* MgIn2Se4 (space group Fd-3m): HSE03 (remark: doubtful: it includes the strain energy of another functional's geometry) energy relative to the R-3m phase 36.07 meV atom⁻¹
* B1 zinc monoselenide: rMS-RPBEl (remark: doubtful: it includes the strain energy of another functional's geometry) energy relative to the R-3m phase 235.9 meV atom⁻¹
* Ba2AuN (space group R3m): HSE (remark: doubtful: it includes the strain energy of another functional's geometry) energy relative to the R-3m phase 1.47 meV atom⁻¹
* vanadium(II) oxide (space group R-3m), C2/m before relaxation: RPA@r2SCAN energy relative to the R-3m phase -0.54 meV atom⁻¹
* CsVCl6 (space group F-43m): LDA+SOC energy relative to the R-3m phase 0.95 meV atom⁻¹
* Lu2TeS (space group P6_3/mmc): LAK (remark: doubtful: it includes the strain energy of another functional's geometry) energy relative to the R-3m phase -44.88 meV atom⁻¹
* CaYSe2 (space group P4/mmm): RPA@r2SCAN (remark: doubtful: it includes the strain energy of another functional's geometry) energy relative to the R-3m phase -5.35 meV atom⁻¹
* selenium disulphide (space group P-3m1): PET-OMat-S (machine-learned potential) (remark: doubtful: it includes the strain energy of another functional's geometry) energy relative to the R-3m phase 4.99 meV atom⁻¹
* BaIr (space group Cmcm): SCAN (remark: doubtful: it includes the strain energy of another functional's geometry) energy relative to the R-3m phase 28.22 meV atom⁻¹
* PbMoF6 (space group P312): OFR2 (remark: doubtful: it includes the strain energy of another functional's geometry) energy relative to the R-3m phase -3.50 meV atom⁻¹
* nickel ditelluride (space group Cmcm): HSE12s (remark: doubtful: it includes the strain energy of another functional's geometry) energy relative to the R-3m phase 29.19 meV atom⁻¹
* hcp hafnium metal: RPA@r2SCAN energy relative to the R-3m phase -34.54 meV atom⁻¹